Calculated properties

r2SCAN predicts that tetragonal Na₂ZnSnS₄ has a density of 3.03 g/cm³, an energy above competing phases of 29 meV/atom and a cohesive energy of 3.32 eV/atom.
r2SCAN+rVV10 predicts that Zn₂As₂O₇ in C2/m has a density of 5.04 g/cm³, an energy above competing phases of 16 meV/atom and a cohesive energy of 4.19 eV/atom.